Task: estimate the r²SCAN+rVV10 result for wurtzite GaN with Lu on 33.3% of the cation sites ((0001) film at +3% biaxial strain, one quasi-random Ga32Lu16N48 cell).
Answer: average internal structural parameter u 0.4029